Calculated properties

harmonic transition-state theory on r²SCAN+rVV10//rev-vdW-DF2 gives the reaction Rh(C2H4)2(Cp)* → Rh(C2H4)2* + (Cp)* on Rh(111) precovered with 1.9 (Cp) per nm² (surface cell area 1.57 nm²) (remark: the same calculation in rev-vdW-DF2 missed its lab check on clean surfaces' barriers; the energy of spin polarization is rev-vdW-DF2's; any barrier to entering the layer is left out; only an estimate, as no saddle converged; the slab's lower magnetic state isn't used; may be too fast, as any rise to the separated fragments isn't counted) a log10 of the unblocked reaction probability per gas-surface encounter at 300 °C (no blocking by the layer) of -0.8. harmonic transition-state theory on optB88-vdW//rev-vdW-DF2 gives Si2H6* → SiH3SiH2* + H* on acac-precovered Ir(211) (1.6 acac/nm²) (1.82 nm² cell, acac: acetylacetonate) (remark: the same calculation in rev-vdW-DF2 missed its lab check on clean surfaces' barriers; the layer has a lower arrangement that the search missed; the search may have missed a lower arrangement of the layer; the saddle is mainly another motion than the bond's breaking; may be too fast, as any rise to the separated fragments isn't counted; a reactant or product has no intact minimum) a log10 of the unblocked reaction probability per gas-surface encounter at 300 °C (no blocking by the layer) of 0.0.